First-principles data

Q: What does r2SCAN with HSE06 band edges give for Zr on Y's site in LuY3O6 [C2] (site 4c at 0.22 0.53 0.47, in the growth that favours it most)?
A: The defect formation energy ΔHD,q (q = +1, EF = EV) is -4.22 eV and the defect formation energy ΔHD,q (q = -1, EF = EV) is 6.07 eV.